First-principles data

## amorphous Si₀.₈₇Al₀.₁₃O₀.₉₀₈N₀.₆₈₅
r²SCAN+rVV10 results
remark: a learned potential made the glass; this method failed its lab check; its conductivities tend to be low
thermal conductivity (Allen-Feldman, 100 K): 0.441 W/mK
thermal conductivity (Allen-Feldman, 150 K): 0.680 W/mK
thermal conductivity (Allen-Feldman, 200 K): 0.860 W/mK
thermal conductivity (Allen-Feldman, 250 K): 0.994 W/mK
thermal conductivity (Allen-Feldman, 400 K): 1.24 W/mK
thermal conductivity (Allen-Feldman, 500 K): 1.32 W/mK